Compound; Space group; Case; Theory; Result; observed
trigonal zinc silicon nitride; P3m1; external pressure of 9 GPa; PBEsol on HSE06 bands + SOC; "direction-averaged μ_e at room temperature 491.3 cm²/Vs; electron mobility perpendicular to the c axis at room temperature 516.6 cm²/Vs; c-axis component of the electron mobility tensor at room temperature 440.6 cm²/Vs; isotropically averaged hole mobility (T = 300 K) 33.72 cm²/Vs; mobility of holes parallel to the basal plane at room temperature 43.70 cm²/Vs; hole mobility along the c axis at room temperature 13.77 cm²/Vs"; -
bromellite (beryllium oxide); -; +1.5% (11-20) biaxial strain; PBEsol on HSE06 bands + SOC; "direction-averaged μ_e at room temperature 458.9 cm²/Vs; mean electron mobility in the plane of strain at room temperature 471.4 cm²/Vs; cross-plane electron mobility (normal to the strained plane, 300 K) 433.9 cm²/Vs"; -
wurtzite magnesium telluride; -; -; PBEsol on HSE06 bands + SOC; "direction-averaged μ_e at room temperature 422.5 cm²/Vs; electron mobility perpendicular to the c axis at room temperature 420.9 cm²/Vs; c-axis component of the electron mobility tensor at room temperature 425.6 cm²/Vs; mean electron mobility in the plane of strain at room temperature 420.9 cm²/Vs; cross-plane electron mobility (normal to the strained plane, 300 K) 425.6 cm²/Vs; isotropically averaged hole mobility (T = 300 K) 28.02 cm²/Vs"; -
orthorhombic indium monosulfide; Pnnm; +0.8% (001) biaxial strain; PBEsol on HSE06 bands + SOC; "direction-averaged μ_e at room temperature 80.43 cm²/Vs; mean electron mobility in the plane of strain at room temperature 83.45 cm²/Vs; cross-plane electron mobility (normal to the strained plane, 300 K) 74.40 cm²/Vs; isotropically averaged hole mobility (T = 300 K) 58.29 cm²/Vs; μ_h (strain-plane average, 300 K) 60.16 cm²/Vs; hole mobility perpendicular to the strained plane at room temperature 54.56 cm²/Vs"; unstrained InS (orthorhombic, Pnnm): electron mobility 50 cm²/(V s)
tetragonal indium monoxide; I4/mmm; +2% (001) biaxial strain; PBEsol on HSE06 bands + SOC; "direction-averaged μ_e at room temperature 737.1 cm²/Vs; mean electron mobility in the plane of strain at room temperature 498.0 cm²/Vs; cross-plane electron mobility (normal to the strained plane, 300 K) 1215 cm²/Vs; isotropically averaged hole mobility (T = 300 K) 101.4 cm²/Vs; μ_h (strain-plane average, 300 K) 11.70 cm²/Vs; hole mobility perpendicular to the strained plane at room temperature 280.8 cm²/Vs"; -
Al3BN3P; P3m1; -; PBEsol on HSE06 bands + SOC; "direction-averaged μ_e at room temperature 73.98 cm²/Vs; electron mobility perpendicular to the c axis at room temperature 90.09 cm²/Vs; c-axis component of the electron mobility tensor at room temperature 41.76 cm²/Vs; isotropically averaged hole mobility (T = 300 K) 104.7 cm²/Vs; mobility of holes parallel to the basal plane at room temperature 157.0 cm²/Vs; hole mobility along the c axis at room temperature 0.002 cm²/Vs"; -
rhombohedral BaPH; R3m; -; PBEsol on HSE06 bands + SOC; "direction-averaged μ_e at room temperature 42.80 cm²/Vs; electron mobility perpendicular to the c axis at room temperature 40.35 cm²/Vs; c-axis component of the electron mobility tensor at room temperature 47.70 cm²/Vs; isotropically averaged hole mobility (T = 300 K) 51.05 cm²/Vs; mobility of holes parallel to the basal plane at room temperature 53.44 cm²/Vs; hole mobility along the c axis at room temperature 46.27 cm²/Vs"; -
Rb2Mg2AsSb; P4mm; -; PBEsol on HSE06 bands + SOC; "direction-averaged μ_e at room temperature 343.1 cm²/Vs; electron mobility perpendicular to the c axis at room temperature 363.3 cm²/Vs; c-axis component of the electron mobility tensor at room temperature 302.7 cm²/Vs; isotropically averaged hole mobility (T = 300 K) 39.22 cm²/Vs; mobility of holes parallel to the basal plane at room temperature 55.22 cm²/Vs; hole mobility along the c axis at room temperature 7.215 cm²/Vs"; -